DD-PBE0 on HSE06 geometries gives a complex of arsenic at a substitutional site and a vacancy in germanium (Ge) (at the measured lattice, charge 0, spin 1/2, about Cs symmetry, nucleus: Ge with 3 Ge at 2.47 to 2.55 Å, 3.52 Å from the atom with the most spin, mean of 2 alike) (remark: probably depends on the cell's size; sensitive to the k-mesh; the isotropic part lacks core polarization) an a_iso(⁷³Ge) of -28.4 MHz and a uniaxial part (A∥ − A_iso)/2 of the Ge-73 hyperfine tensor of -1.74 MHz.